a-InGaZnO₄ obtained at a quenching rate of 270 K ps⁻¹, In atom (with a share of the trapped electrons; neighbours O at 2.10, 2.24, 2.26 and 2.38 Å; nearest metal In at 2.95 Å; 2.73 Å from the defect) at an O vacancy holding one H (charge -1; as H on metal; the missing O was bonded to 2 In and 1 Ga; nearest metals Ga at 1.6 Å, In at 2.1 Å, In at 2.7 Å, Ga at 3.5 Å and Ga at 3.6 Å)
functional: LAK on r2SCAN geometries
remark: such values missed their lab check, which had only other elements; a learned potential made the glass; it may ionize in a larger cell; metals trap two of the electrons, and in HSE06 such forms are almost never as stable as charge +1
¹¹⁵In NMR quadrupolar coupling parameter C_Q: -194 MHz
asymmetry parameter of the nuclear quadrupole interaction: 0.50

alpha-quartz SiO2 (P3221), vacancy of Si, net spin 0 μB at charge -2 and 1 μB at charge -3
functional: HSE06
remark: a lower electronic state was found; an unsure charge correction; one vibration describes it poorly; such values missed their lab check
electron–phonon coupling strength (Huang–Rhys factor) in charge state -2, from the geometry of charge state -3: 78
effective vibrational quantum ħΩ at charge -2 along the generalized coordinate Q between charge states -2 and -3: 38 meV
effective vibrational quantum ħΩ at charge -3 along the generalized coordinate Q between charge states -2 and -3: 18 meV